SiP2O7 [P63/m] by HSE06 -> calculated band gap 8.19 eV
BiGa$_{2}$Se$_{4}$ [P4/nnc] by r²SCAN+rVV10 shifted to the HSE06 gap -> refractive index at 589 nm (across c) 3.23, refractive index at 589 nm (along c) 3.10
Ta3VSe6 [P6322] by r²SCAN -> mean Bader basin volume (Ta) 14.6 Å³, mean Bader basin volume (V) 11.0 Å³, mean Bader basin volume (Se) 24.5 Å³
SrCaCuGe$_{3}$ [Fmmm] by r²SCAN -> interband ε2 (0.5 eV) 16, interband ε2 (0.75 eV) 17, interband ε2 (1 eV) 14, interband ε2 (1.25 eV) 10, interband ε2 (1.5 eV) 11, interband ε2 (2 eV) 18
BaMnH$_{2}$Cl$_{8}$ [C2/m] by r²SCAN+U+rVV10 -> hole mass (along b) 0.95 m_e, hole mass (along a) 7.3 m_e
CsIn(CO$_{3}$)$_{2}$ [R$\bar{3}$] by r²SCAN -> electron mass (in the ab plane) 0.62 m_e, electron mass (along c) 6.9 m_e
C14H11N5 [P-1] by r²SCAN+rVV10 -> elastic constant (C24) 0.7 GPa, elastic constant (C25) -1.5 GPa, elastic constant (C26) -2.2 GPa, elastic constant (C34) 7.9 GPa, elastic constant (C35) -0.4 GPa, elastic constant (C36) -1.9 GPa
Ba$_{2}$AlPaO$_{6}$ [Fm$\bar{3}$m] by r²SCAN -> electron density of states mass 42 m_e, effective density of conduction states at 300 K 6.9e+21 per cm³, distance to the next conduction band 0.67 eV, hole mass 4.0 m_e, hole density of states mass 16 m_e, effective density of valence states at 300 K 1.6e+21 per cm³